formula, symmetry, case, theory, remark, result
Zn3Cd5S8, Cm, -, BLYP, doubtful: it includes the strain energy of another functional's geometry, energy of mixing from ZnS and CdS in the P63mc structure 17.06 meV/atom
Y6CSe3S2, C2/m, "(010) surface, 5.8 Å film", LDA, -, work function 3.23 eV
GaAl5PAs5, Pmm2, "neutral As vacancy (site 2 of 5), 24-atom cell", r2SCAN, -, mean outward shift of the defect site's first shell of neighbours -0.154 Å; largest shift of a host atom 0.976 Å
BiSbSeTe2, Cm, "sheet, 2 layers", HISS, doubtful, ionization potential 5.36 eV
Y2Se2Te, Immm, -, PET-OMat-S (machine-learned potential), without LO-TO splitting, highest zone-center phonon frequency 187 cm⁻¹
CoAu2CuSn4(11-20) surface, P3m1, film 8.2 angstroms in thickness, PBEsol, -, surface energy 1.03 J/m²
BaMgAg2In(100) surface, I-4m2, film 4.5 angstroms in thickness, HSE06, -, work function 2.81 eV
Ca5Ir3O12, P-62m, -, HSE06, -, formation energy -1.89 eV per atom